DFT results

## Y4Ru3Au [P4/mmm]
r2SCAN results
electric field gradient V_zz at Y: 1.24 ×10²¹ V/m²
(V_xx − V_yy)/V_zz at the Y site: 0.75